First-principles data

At the LDA level, the (100) surface of MnFe3 (I4/mmm) (3.4 Å film) shows a work function φ of 4.05 eV. According to PBEsol, ZrTi2Ir2RhIn3 (Amm2) has an enthalpy of formation of -0.56 eV atom⁻¹. At the HISS level, the (100) facet of Hg3Zn2Te5 (C2) (10.0 Å thick film) shows a theoretical Eg^dir of 2.296 eV. According to r²SCAN, Ru substituting for Fe in FeF3 (I41/amd) (1 in 8) has a substitution energy E_sub of 3.08 eV. According to r²SCAN, Ta2RhCo (Pmmm) has a volume of 14.8 Å3/atom. According to PET-OMAD-S (machine-learned potential), PdPt3Cu2Al2 (Fmm2) has an enthalpy of formation of -0.67 eV atom⁻¹. According to PBEsol, a (001) film of TaSn (about 11 Å thick, with Pb for the outermost Sn) has a work function φ of 4.03 eV. According to r²SCAN, Hf4GaSi (I422) has a K0 of 136 GPa. According to MACE-MPA-0 (machine-learned potential), Sc4Pd2CuIn (R-3m) has a minimum optical phonon frequency ω_min at the Γ point (imaginary modes negative) of -29.25 cm⁻¹. At the PBEsol level, Sb_Ti in Hf2TiSiO8 (I-4m2) (1 in every 4 substituted) shows a net spin magnetization integrated over the cell of 1 μ_B and a largest local spin magnetic moment μ_spin of 0.135 μ_B. According to HISS, NiPbF6 (R-3) has a largest local spin magnetic moment μ_spin of 1.811 μ_B. According to TM, the (010) facet of Ca3Pt4Ga2 (C2/m) (8.5 Å thick film) has a D(E) averaged from about 0.2 eV below to about 0.2 eV above EF of 0.510 states/eV per atom.